DFT results

[DFT (r2SCAN)] NbNi4Ga (C2/m), +2% (010) biaxial strain: lowest zone-center optical phonon frequency (negative if imaginary) = 105.3 cm⁻¹
[revPBE0+SOC] TlNaCdSnS4 (I-4) (remark: without LO-TO splitting): highest optical phonon frequency at Γ = 350 cm⁻¹
[DFT (r2SCAN)] GaB4P4Sb (I-4): electron effective mass m* = 0.31 m₀
[DD-r²SCANH] Mg2Nb2S7 (C2/m): computed band gap = 1.5 eV
[DFT (r2SCAN)] Ag2PbO2 (C2/c), +2.4% (010) biaxial strain: maximum first-shell bond length around silver = 2.118 Å, out-of-plane strain ε⊥ for the (010) orientation = -3.490 %
[DFT (r2SCAN)] Ni2AuIn (P4/mmm): second-order elastic constant C33 = 201.7 GPa, second-order elastic constant C44 = 93.72 GPa, VRH Poisson's ratio = 0.327, aggregate compressional wave velocity VP = 4.500 km/s, polycrystalline transverse sound velocity = 2.283 km/s, Debye temperature from elastic wave velocities = 313.1 K
[DFT (r2SCAN)] CdV2O6 (Amm2): formation energy from the elements = -2.2 eV/atom
[DFT-PBEsol] HfMnIrRh (F-43m): bulk modulus = 210 GPa